Simulation summary

compound & symmetry & system & method & acceptor ionization energy [eV] & depth of the defect's deepest level from the nearer band edge [eV] & acceptor PL peak energy [eV] & defect capture barrier E$_{b}$ (classical) [eV] \\
\hline
monoclinic AlInS$_{3}$ & #9 & beryllium substituting for aluminum & r2SCAN, against HSE06's band edges & 0.92 & 0.92 & 1.34 & 0.91 \\